Computed values

Crystal, Symmetry, Case, Functional, E_f [eV/atom], observed
tetragonal V2IrO5, "P4/mmm, tetragonal", -, r²SCAN+U, -1.74, -
monoclinic VAu5O4, "P2/c, monoclinic", no spin, r²SCAN+U, -0.81, -
Ni2ScS4, C2/m, -, r2SCAN meta-GGA, -0.99, -
triclinic GeSe3S, "P1, triclinic", -, r²SCAN+rVV10, -0.19, -
monoclinic V2PdMgO6, "C2/c, monoclinic", -, r²SCAN+U, -2.23, -
triclinic LiAgSn2F10·2H2O, "P1, triclinic", -, r2SCAN meta-GGA, -2.12, -
calcite-type magnesium carbonate, -, -, r2SCAN meta-GGA, -2.21, "formation enthalpy -1112 kJ/mol, or -2.305 eV/atom (298 K)"
hexagonal MgBe4C2HF, "P6_3mc, hexagonal", -, r2SCAN meta-GGA, -0.61, -
monoclinic RuRhBiO6, "Pc, monoclinic", no spin, r²SCAN+rVV10, -1.12, -
trigonal Mo2Hf4La, "P3, trigonal", -, r2SCAN meta-GGA, 0.00, -
CrZr2AsSe4, P3m1, -, r²SCAN+rVV10, -1.21, -
hexagonal Mg5B4, "P-6m2, hexagonal", -, r2SCAN meta-GGA, -0.12, -
monoclinic SnCr6Ca, "P2_1/m, monoclinic", -, r2SCAN meta-GGA, -0.12, -
tetragonal VMg2O4, "I4_1/amd, tetragonal", -, r²SCAN+U, -2.79, -
trigonal AlBeNi2As, "P3m1, trigonal", -, r2SCAN meta-GGA, -0.39, -
Cs3CoFe3O8, P3m1, -, HSE06 hybrid DFT, -1.56, -
monoclinic Mn3BaSe4, "Cm, monoclinic", -, r2SCAN meta-GGA, -1.28, -
BaNi2Cu2Au2ZnSn2, R-3m, -, r2SCAN meta-GGA, -0.22, -
triclinic Ca2BaO3, "P1, triclinic", -, r2SCAN meta-GGA, -3.00, -
triclinic Mn2LaCa3Ge2O12, "P-1, triclinic", -, r2SCAN meta-GGA, -2.64, -
cubic WInO3, "Pn-3, cubic", -, r2SCAN meta-GGA, -1.75, -
rhombohedral AlBeLiO3, "R3m, rhombohedral", -, r2SCAN meta-GGA, -2.94, -
cubic Sr4ON2, "Fd-3m, cubic", -, r2SCAN meta-GGA, -1.28, -
trigonal Ca2Mg7TcC10N20, "P-3m1, trigonal", -, r2SCAN meta-GGA, -0.66, -